* hydroxylated monoclinic HfO2(-111) surface (2.3 terminal OH/nm², 2.3 bridging OH/nm²), Hf atom (in C6H18HfN3; bonded to 3 N, and to 2 O of the surface) of reacted Hf(NMe2)4 (split into C6H18HfN3 (on Hf and O) and C2H7N (with H from the slab, with no bond to the surface)), at a coverage of 0.76/nm²: r2SCAN ΔSCF on r2SCAN+rVV10 geometries (remark: its lab check passed, but had no case like this; its calibration, in a metal, may not carry over; other products may be lower; less sure for a transition metal in a compound) Hf 4f7/2 binding energy (referenced to the vacuum level of the adsorbate-free surface, calibrated to one measured line) 20.59 eV
* intermediate of the gas-phase insertion Ti(N(CH3)2)2Cl2 + SiH2 → Ti(N(CH3)2)2(SiH2Cl)Cl, singlet spin state, has both the bonds the reaction breaks and those it forms, lies off the path: PBE0-D3(BJ)//ωB97X-D3(BJ) (remark: not checked against measurements) enthalpy at 298 K with respect to the infinitely separated reactants -112.3 kJ mol⁻¹
* Si(100)-(2×1), with one Cl on each dimer atom, etch step (*Si)2SiCl2 + Cl(g) → (*Si)SiCl3 + *Si• (Cl• breaking the Si-Si back bond; once the site has reacted with 1 Cl2), 1.18 nm² cell: rev-vdW-DF2//r2SCAN+rVV10 (remark: r2SCAN+rVV10 missed its lab check on barriers; includes the strain of a crowded layer; semilocal DFT tends to lower or remove radicals' barriers; the path was followed in a higher electronic state; the saddle may be that of another motion; without the halogen atom's spin-orbit coupling) ETS − E_separated reactants -0.45 eV
* the reaction TiCl2* → TiCl* + Cl* on N/Ti-terminated TiN(100): r2SCAN+rVV10//rev-vdW-DF2 (remark: this method puts whole depositions too far uphill) reaction energy E_rxn, non-interacting separate adsorbates 1.35 eV
* tetragonal Sr4In2N (space group I4_1/amd, #141), at the r2SCAN equilibrium geometry: LAK ballistic conductance per unit area across the (001) plane 0.0496 ×10¹⁵ S/m², ballistic conductance per unit area across the (100) plane 0.219 ×10¹⁵ S/m², ballistic conductance per unit area across the (110) plane 0.231 ×10¹⁵ S/m², ballistic conductance per unit area across the (101) plane 0.217 ×10¹⁵ S/m², ballistic conductance per unit area across the (111) plane 0.230 ×10¹⁵ S/m²
* ScF3(100) at its fivefold site, reaction Sc* + 3 F* + HCl(g) → Sc vacancy + ScF2Cl(g) + HF(g) at a top Sc atom (originally bonded to 5 F), 1.62 nm² surface cell: HSE06-D3(BJ)//r2SCAN+rVV10 (remark: r2SCAN+rVV10 missed its lab check on which materials etch; the vacancy's form may be peculiar to r2SCAN+rVV10) overall reaction energy, normalised to the number of atoms removed 5.88 eV
* freestanding ZrO2 membrane with (101) faces and 6 cation layers, derived from the tetragonal P42/nmc polymorph, orientation given for a 3.6 × 3.6 × 5.2 Å bulk cell, uncapped, lanthanum doping in the second cation plane, 2 La in place of Zr with 1 oxygen vacancy per 45 Å² cell: r2SCAN+rVV10 (remark: not checked against measurements; the doped film is only metastable) reaction energy for La doping that consumes hexagonal La2O3 and yields monoclinic ZrO2 -0.267 eV per La, dopant-induced shift in the vacuum-level step ΔE_vac (dopant side minus far side) -1.24 eV
* β-Si3N4(0001) surface with 6.0 NH2 and 6.0 NH groups per nm², C atom (bonded to 3 H and C; one of 2 alike) of intact adsorbed ZnEt2, at a coverage of 0.67/nm²: r2SCAN on r2SCAN+rVV10 geometries Bader charge on C in the ground state 0.00 e, Bader charge of C with the core hole (hole charge included) -1.05 e, adsorbate Bader electron gain in the core-hole state (overstates charge transfer) 0.07
* gaseous ReBr, name: rhenium monobromide: ωB97M-V//ωB97X-D3(BJ) (remark: a ground state's spin is unsure) weight of Re-centered 6s orbitals in the vertical-ionization hole orbital 39 %, weight of Br-centered 4p orbitals in the vertical-ionization hole orbital 30 %, weight of Re-centered 5d orbitals in the vertical-ionization hole orbital 17 %, contribution from outside the free atoms' occupied shells to the orbital emptied by vertical ionisation 12 %, r_rms (ionized orbital, vertical ionization) 2.1 angstrom
* Pd segregant at the coincidence interface between Cu(111) and β-Si3N4(0001), area per solute 0.50 nm², supercell with 9:1 surface cells, rotation angle 0°, in-plane strains in Si3N4 of -0.3% and -0.3%: r2SCAN meta-GGA (remark: not checked against measurements; an idealized interface, with no sites tried inside the Si3N4) ΔE_seg for the most stable segregation site, bulk Cu substitutional reference (negative = attractive) -0.13 eV
* adsorbate-free Cu(111), one impact of a neutral 50 eV Ar atom, normal incidence, aimed 0.1 Å from the topmost Cu atom, impact parameters 0.10 Å to top-layer Cu and 1.36 Å to Cu lying 2.1 Å below the top, slab temperature 0 K, depth measured from the topmost host atom (negative above it): r2SCAN molecular dynamics (remark: one trajectory, not a mean) instantaneous slab kinetic energy (t = 166.5 fs) 11.69 eV
* wurtzite GaN with Er on 8.33% of the cation sites, stress-free, one quasi-random Ga44Er4N48 cell, single domain: HSE06 hybrid DFT (remark: not checked against measurements) elastic constant C11 328 GPa, elastic constant C12 133 GPa, elastic constant C13 107 GPa, elastic constant C33 335 GPa, elastic constant C44 90 GPa
* amorphous InGaZnO_x (In/Ga/Zn molar ratio 1/3/6), O vacancy (charge +1): HSE06 on r2SCAN geometries (remark: not checked against measurements; a learned potential made the glass; such forms are almost never the stable ones; some sites may ionize in a larger cell) total In, Ga and H hyperfine broadening of the ESR signal (1σ), average of 37 sites 91.4 mT, SD of the complete ESR hyperfine pattern from In, Ga and H (minimum of 37 sites) 2.7 mT, σ of the entire EPR pattern (In, Ga and H hfs), max of 37 sites 638.2 mT, spread in overall ESR rms width from combined In, Ga and H hfs (1σ over 37 sites) 132.4 mT
* cubic nickel disilicide (NiSi2) (space group Fm-3m, #225), freestanding NW (wire axis ∥ [100], D = 0.43 nm), modeled as a periodic Ni2Si4 cell of 6 atoms: r2SCAN meta-GGA (remark: partly reconstructed from the ideal cut) smeared DOS at EF (Fermi level inside the gap) 0.0529 states/(eV atom)
* CH2CCO* → CH2C* + CO* on Rh(111): rev-vdW-DF2 C···C distance in the TS, breaking bond 1.64 angstrom, modulus of the imaginary harmonic frequency of the transition structure on a rigid slab 368 cm⁻¹, net charge on the adsorbate at the saddle point (Bader partitioning) -0.45 e, ΔZPE‡ (forward) -0.05 eV
* cubic ZrCu2Zn (space group Fm-3m, #225), at the r2SCAN equilibrium geometry: HSE06 + Boltzmann transport with a constant mean free path (remark: not checked against measurements) transverse Lorentz-force magnetoresistance Δρ/ρ (mean over three axes, B × MFP = 100 T nm) 1.1 %, transverse Lorentz-force magnetoresistance Δρ/ρ (mean over three axes, B × MFP = 1000 T nm) 52 %, longitudinal orbital magnetoresistance Δρ/ρ at Bℓ = 100 T nm, averaged over three axes 0.24 %, longitudinal orbital magnetoresistance Δρ/ρ at Bℓ = 1000 T nm, averaged over three axes 4.9 %
* vapor-phase oxidative addition (OA) step Ir(CH2CHCH2)(CO)3 + NH3 → IrH(CH2CHCH2)(NH2)(CO)3: ωB97M-V//ωB97X-D3(BJ) (remark: this method missed its lab check on activation energies) activation enthalpy ΔH‡ at 298 K for the singlet pathway from isolated reactants 181.3 kJ mol⁻¹
* H2SO4-assisted Si(OH)3-N(SiH3)2 + H2O reaction (aqueous Si–N cleavage, silicon nitride cluster model), associative mechanism, not the lowest pathway located, 3 additional explicit waters, preformed etchant complex at 1 mol/L: ωB97M-V/C-PCM//B3LYP-D4 (remark: this method missed its lab check; ωB97M-V's Si-N barriers are far below those from measured etch rates) effective activation Gibbs energy at 25 °C (maximum rise above the lowest preceding minimum, reactants included) 41.3 kJ mol⁻¹
* second intermediate in the cleavage of the Si–Ge bond of the SiGe cluster model SiH2F-GeH3 by HF2⁻ in aqueous solution, 3 further explicit waters, etchant at 1 mol/L, associative path; at this point: with the bond broken and a new group on the center: B3LYP-D4/C-PCM Si–Ge(leaving group) distance 3.686 angstrom
* alpha-As2Te3 (space group C2/m), interstitial Si: DD-RSH-CAM (remark: a lower state may be missing; the guest may have taken a host atom's site; spin-orbit coupling matters here, and is left out; this method missed its lab check) (+2/0) charge transition level above the VBM 0.35 eV, (+2/0) charge transition level below the CBM 0.26 eV
* a-SiO2 (4.1 OH/nm²), reaction Mo(CO)6 → Mo(CO)5* + CO at a full inhibitor layer of 2,2,6,6-tetramethyl-3,5-heptanedione (enol) (bound by Hthd + OH* → C11H19O2* + H2O; 1.4 per nm²), cell footprint 1.45 nm², gas pressure set to 10 Pa: transition-state theory on r2SCAN+rVV10 (remark: not checked against measurements; one patch of a glass that a learned potential made; the reference layer relaxed to a lower form; the separated products may be too high; the slab has a lower form; with estimated vibrations) activation energy from the local Arrhenius slope for gaseous product desorption at 250 °C 0.09 eV, lg(A/s⁻¹), desorption of the gaseous product, T = 250 °C 13.5, log10 of the rate coefficient for desorption of the gaseous product in s⁻¹ at 250 °C 12.7
* 4H-silicon carbide, Ni_Si center, at a hexagonal (h) Si lattice site, total spin moment 3 μB in the -1 charge state and 2 μB in the -2 charge state: HSE06 hybrid DFT (remark: such values missed their lab check) emission linewidth at 0 K for electron capture by the -1 charge state 0.37 eV, full width at half maximum of the emission band at 0 K for hole capture at charge -2 0.36 eV
* reactant complex of the gas-phase reaction HfCp2Cl2 + SiF(OH)(OSiH3)2 → Hf(OSiF(OSiH3)2)Cp2Cl + HCl, singlet; second reactant: a molecular model of a silanol beside a fluoride; surface modeled: silica: ωB97X-D3(BJ) Hf–Cl distance (bond broken in the reaction) 2.45 angstrom, MBO of the Hf–Cl bond that breaks in the reaction 0.86, H–O distance (bond broken in the reaction) 0.97 angstrom, MBO of the H–O bond that breaks in the reaction 0.89, Hf–O distance (bond formed in the reaction) 4.40 angstrom, Mayer bond order (MBO) of the Hf–O bond created during the reaction 0.00
* reaction Al(N(CH3)2)* + H* → Al* + HN(CH3)2* on Al-terminated Al3Ti(110): r2SCAN+rVV10//rev-vdW-DF2 (remark: this method puts whole depositions too far uphill) reaction energy E_rxn, non-interacting separate adsorbates -0.06 eV